First-principles data

DFT (r2SCAN) predicts that tetragonal ordered Mg$_{0.4}$Cd$_{0.6}$Te (I$\bar{4}$m2) (+2.4% uniaxial strain along [100], other dimensions held) (remark: without LO-TO splitting) has a top zone-centre optical mode of 269 cm^-1. DFT (PBEsol) gives CaMnF6 (R-3) (-4.5% uniaxial strain along [0001], other dimensions held) (remark: without LO-TO splitting) a top zone-centre optical mode of 629 cm^-1.